Computed values

* HfWTi₂Si₄ (space group Pmm2, #25), at 6 GPa: vdW-DF3-opt2 density of states within about 0.2 eV of the Fermi level 0.462 states/eV per atom
* BaAu₂P₄ (space group Fddd, #70), at 4 GPa: HSE06 longest distance from P to its first shell of neighbours 2.347 Å, change in volume -8.637 %
* KAlO2 (space group Pbca), +0.8% biaxial strain in the (001) plane: r²SCAN static dielectric constant 7.8
* cubic BaFeO3 (space group Pm-3m): r2SCAN+SOC density of states within about 0.2 eV of the Fermi level 0.138 states/eV per atom, largest spin moment on one atom 3.453 μB, largest orbital moment on one atom, in size 0.015 μB